Simulation summary

With HSE06, we obtain for Cr(Si) in wadsleyite (dimagnesium silicate) (1/4 substitution) (remark: doubtful: two programs disagree under PBEsol) a maximum local spin moment of 1.874 μB.
With PBEsol, we obtain for half-Heusler LiMgBi a polycrystalline P-wave velocity of 3.516 km s⁻¹, a transverse acoustic velocity vT in polycrystalline form of 2.088 km s⁻¹ and a Debye temperature from elastic wave velocities of 233.5 K.